## La2PdCu in P4/mmm
HSE06 results
bulk modulus: 60 GPa